First-principles data

a-Si₃N₄ with 4.3 NH₂/nm² and 4.3 NH/nm², etch step (*N)2(*NH)SiF + HCl(g) → (*N)(*NH)SiClF + *NH (HCl breaking the Si-N back bond (to *N)), at the Si atom initially bonded to one F (1.61 Å) and three N (1.70, 1.78, 1.82 Å), 1.78 Å bond cleaved, 1.16 nm² surface cell by rev-vdW-DF2//r2SCAN+rVV10 (remark: not checked against measurements; a proton is already shared or passed in the adsorbed state; one patch of a glass that a learned potential made; one site of one small amorphous model; the surface is metastable, as it has a lower form) => binding energy of the reactant to the surface (negative if bound) -1.09 eV
α-cristobalite SiO₂(101) at a hydroxyl coverage of 4.9 nm⁻² (one OH per silanol Si), reaction O-AlEt2* + H2 → O-AlHEt* + C2H6 (co-reactant's ligand exchange; following O-H* + AlEt3 → O-AlEt2* + C2H6; the grafted Al is bonded to one O and one OH of the surface), 1.63 nm² surface cell by HSE06-D3(BJ)//r2SCAN+rVV10 with a CCSD(T) cluster correction (remark: not checked against measurements) => initial-state adsorption energy ΔE_ads (negative if energetically favourable) -0.08 eV, reaction energy from separated reactants to separated products -0.27 eV, pre-desorption reaction energy E_rxn (vs. separated reactants) 0.13 eV
adsorbate-free rutile SnO₂(110), etch step NF3(g) → 2 F (each on 1 Sn) + NF (on 1 O) (NF3 breaking its N-F bond), 1.29 nm² supercell by rev-vdW-DF2//r2SCAN+rVV10 (remark: not checked against measurements; sensitive to the slab's thickness) => binding energy of the reactant to the surface (negative if bound) -0.34 eV, energy of reaction (infinitely separated reactants to product) -3.24 eV
H-terminated Ge(110), reaction Si2Cl6(g) + H* → SiCl3* + SiHCl3(g) (exchange with a surface group; the two bonds swap partners) at a surface Ge atom, surface cell area 1.36 nm² by HSE06-D3(BJ)//r2SCAN+rVV10 (remark: not checked against measurements) => binding energy before reaction (negative if bound) -0.52 eV, reaction energy from separated reactants to separated products -0.53 eV, pre-desorption reaction energy, from separated reactants to adsorbed products -0.99 eV, product desorption energy 0.46 eV
bare Si(100), with buckled dimers (p(2×2)), reaction Sn(NMe2)4 → Sn(NMe2)3* + NMe2* (dissociative adsorption), 1.18 nm² cell by rev-vdW-DF2//r2SCAN+rVV10 (remark: not checked against measurements) => initial-state adsorption energy ΔE_ads (negative if energetically favourable) -1.69 eV, energy change on forming the product from the separated reactants -4.92 eV, reaction energy from the separated reactants to the product, at the best site found -5.29 eV
fluorinated α-Al2O3(0001), with 15.3 F per nm², ligand transfer F* + AlCl(CH3)2 → CH3* + AlFCl(CH3), which hands CH3 to a top Al atom (originally bonded to 3 O and 3 F; already with 1 CH3 in place of as many F), 1.37 nm² cell by ωB97M-V//r2SCAN+rVV10 (remark: not checked against measurements) => initial-state adsorption energy E_ads (negative values indicate binding) -0.49 eV, reaction energy ΔE = E(separated products) − E(separated reactants), lowest-energy surface structure found 1.23 eV